According to DFT-PBEsol, Cs2Pd3Se4 in Fmmm has an average volume per atom of 28.3 Å³ per atom.
At the HSE12s level, rutile VO2 in P42/mnm (+2% uniaxial strain along [110]) (remark: doubtful) shows a calculated VBM–CBM gap of 0.97 eV. When unstrained VO2 (monoclinic) is measured, the band gap is 0.7 eV (semiconducting phase below 67 C).
At the DFT (r2SCAN) level, In$_3$Al$_3$N$_5$As in #156 shows a formation enthalpy of -0.59 eV per atom.
According to DFT (r2SCAN), Ca$_4$ZnIn in #123 has a theoretical density of 2.964 g/cm³, an average nearest-neighbor distance ⟨d$_{NN}$⟩ of 3.238 angstrom, a lattice parameter a of 3.768 angstrom, a cell length c of 13.44 angstrom and a first-shell ⟨d⟩ at the Ca site of 3.567 angstrom.
At the DFT-PBEsol level, InAl$_3$AsSb$_3$ in #6 shows a B$_0$ of 54 GPa.
According to DFT (r2SCAN), Sr4Cd in Pm-3m has an average volume per atom of 53.7 Å³ per atom.
According to PBEsol+D3(BJ), Li$_2$SrSe$_2$ in #164 has an electron effective mass of 0.61 mₑ.
According to PET-MAD-S 1.6 (machine-learned potential), SrLaGe$_4$ in #119 (remark: without LO-TO splitting) has a maximum zone-center phonon frequency (no LO-TO splitting) of 247 1/cm.
According to hybrid DFT (HSE06), ZrNi$_2$Ag$_3$ in #191 has a lowest Γ-point phonon frequency excluding acoustic modes (imaginary reported as negative) of -75.29 1/cm.
According to hybrid DFT (HSE06), Na2YScSe4 in P2/m has a calculated VBM–CBM gap of 2.41 eV.
At the RPA@r²SCAN level, TiTeHBr in #160 shows a formation enthalpy of -0.84 eV per atom.
According to rMS-RPBEl, ZrCu$_2$Cd in #225 has an average volume per atom of 16.1 Å³ per atom.